Simulation summary

MgAl (Imma) / DFT-PBE (remark: doubtful) / energy relative to the ordered R-3m structure -13.48 meV/atom
Sr2YSbO6 (Fm-3m) / GLLB-SC (remark: doubtful) / hole effective mass mh* harmonically averaged over directions 1.950 m₀
BiSbSeTe2, atomically thin sheet, -1.5% biaxial strain in its plane / DFT-PBE / elastic strain energy 3.610 meV/atom / average in-plane stress (tensile positive) -1.223 N/m
NbSi5C3Ge3 (P3m1), +2.4% biaxial strain in the (0001) plane / DFT-PBEsol / density of states within about 0.4 eV of the Fermi energy 0.274 states/eV per atom